First-principles data

Within r2SCAN+U, ScCoCu2O5 (P63mc) (remark: the magnetic order is undecided) is found to have a maximum local magnetic moment of 2.15 Bohr magnetons, a volume magnetization μ_0M of 0.00 T and a Fermi-level spin polarization magnitude of 0.00 %.

Within DFT-LDA, ScDy2Ge2 (P4/mbm) (compare: mixture) (remark: 4f levels left out) is found to have a DFT-LDA bandgap E_g of 0.00 eV.

Within r2SCAN meta-GGA, BPS4 (I-4) is found to have a total magnetic moment per atom of 0.00 μB/atom.

TiCuAgRb4F12 (I41md) was studied in r2SCAN+U, where its formation energy per atom equals -2.81 eV atom⁻¹.